Within r²SCAN, KH3PO3F [P21/c] is found to have an n-type DOS effective mass of 4.2 mₑ, a Nc at 300 K of 2.2e+20 cm^-3, an energy separation to the next conduction band of 0.00 eV, an effective hole mass of 18 mₑ, a hole DOS mass mdh of 12 mₑ and a Nv at 300 K of 1.1e+21 cm^-3.

Within r2SCAN+U, BaAcFeO4 [#107] is found to have an n-type DOS effective mass of 11 mₑ, a Nc at 300 K of 9.2e+20 cm^-3, a spacing of the two lowest conduction bands in the spin channel of the CBM of 0.00 eV, an effective hole mass of 1.2 mₑ, a hole DOS mass mdh of 4.4 mₑ and a Nv at 300 K of 2.3e+20 cm^-3.

Nb2Rh6B [Fm-3m] was studied in r²SCAN, where its compression modulus equals 267 GPa.

Within r2SCAN shifted to the HSE06 gap, NaBaZr2F11 [#88] is found to have a direct absorption onset at α = 1 μm⁻¹ of 8.28 eV, a calculated energy difference ΔE (absorption onset minus band gap) of 0.03 eV, a direct absorption onset at α = 10 μm⁻¹ of 8.54 eV, a 589 nm absorption coefficient due to k-conserving transitions of 0.00 per μm and an ideal solar cell efficiency for a 0.5 μm thick absorber with direct absorption only of 0.0 %.

YAgGa2 [#63] was studied in r²SCAN, where its average interband dielectric loss factor ε″ over the 800–2500 nm band equals 30.

Within r²SCAN, Ca2Pt4CuAs3 [#115] is found to have an E_f of -0.8 eV atom⁻¹.

Within r²SCAN, CaMgSiO4 olivine is found to have a stiffness matrix element C11 of 156 GPa, a stiffness matrix element C12 of 80.4 GPa, a stiffness matrix element C13 of 61.3 GPa, a stiffness matrix element C22 of 189 GPa, a stiffness matrix element C23 of 73.5 GPa and a stiffness matrix element C33 of 232 GPa.

Hf2ZrZn6 [P6/mmm] was studied in r²SCAN, where its (ρλ)_max (worst transport axis) equals 12.8 ×10⁻¹⁶ Ω m².